{"compound": "trigonal Al2NP(11-20) slab", "space_group": "P3m1, No. 156", "system": "5.2 Å thin film", "method": "HSE06", "VBM depth below vacuum [eV]": 5.94}
{"compound": "tetragonal Al4GaAs5", "space_group": "I-4, No. 82", "method": "PET-MAD-S 1.6+D3(BJ) (machine-learned potential)", "volume [Å³ per atom]": 22.6}
{"compound": "triclinic Ge3Sc2Se3Te3", "space_group": "P-1, No. 2", "system": "substitutional As impurity at the Se site (AsSe) (6-fold site), 1 in every 9 substituted", "method": "PBEsol", "energy of substitution [eV]": 0.70}
{"compound": "monoclinic Ge2Sb2Te5(010) slab", "space_group": "Cm, No. 8", "system": "6.0 Å thin film", "method": "r²SCAN", "electron affinity (EA) [eV]": 3.72}
{"compound": "orthorhombic Al2GaP3(100) slab", "space_group": "Imm2, No. 44", "system": "3.9 Å thin film", "method": "r²SCAN", "remark": "doubtful: it includes the strain energy of another functional's geometry", "E_surf [J/m^2]": 0.79}
{"compound": "HfC", "system": "(001) thin film, thickness of about 12 Å, with substitution of the outermost Hf by Zr", "method": "LDA", "electron work function [eV]": 4.26}
{"compound": "monoclinic AlGaCu2O4", "space_group": "C2/m, No. 12", "system": "neutral H interstitial defect (H_i), 32-atom simulation cell, +2.4% equibiaxial strain parallel to (10-10)", "method": "PBEsol", "maximum host-atom displacement [Å]": 0.038}
{"compound": "rhombohedral HfCdO3", "space_group": "R3c, No. 161", "method": "HSE06@PBE", "theoretical band gap [eV]": 4.02}
{"compound": "SrInCdSb2", "space_group": "P3m1", "system": "Sn substituting for Sb (next to 1 Cd and 3 In), 25% Sn", "method": "r²SCAN", "unit-cell parameter a [Å]": 4.873, "c lattice constant [Å]": 7.714, "average of the 4 shortest interatomic distances from the doping site [Å]": 2.933, "volumetric strain based on volume per atom [%]": -1.062}
{"compound": "monoclinic GeSiN2O(100) slab", "space_group": "P21, No. 4", "system": "9.6 Å thin film", "method": "PBEsol", "E_surf [J/m^2]": 1.72}
{"compound": "wurtzite MgTe", "method": "LDA", "theoretical band gap [eV]": 2.06, "experimental value": "band gap 3.49 eV (β, wurtzite, direct)"}
{"compound": "trigonal CuAgCl2(11-20) slab", "space_group": "P3m1, No. 156", "system": "3.9 Å thin film", "method": "PBEsol", "theoretical Eg (direct) [eV]": 1.407}
{"compound": "CoNi4", "space_group": "C2/m", "system": "(001) surface, 5.2 Å film", "method": "WC", "magnetization M [Bohr magnetons per atom]": 0.91}
{"compound": "tetragonal Ti2CuS4", "space_group": "I41/amd, No. 141", "method": "PBE", "remark": "doubtful", "N(E) within ~0.4 eV of EF [states/eV per atom]": 0.459}
{"compound": "MgCu2-type Pt2Sr", "system": "substitutional Ba impurity at the Sr site (BaSr), 1 in every 8 substituted", "method": "r²SCAN", "unit-cell parameter a [Å]": 7.849, "average of the 16 shortest interatomic distances from the doping site [Å]": 3.318, "volumetric strain based on volume per atom [%]": 0.844}
{"compound": "zinc-blende SiGe", "method": "PBE", "compression modulus [GPa]": 75}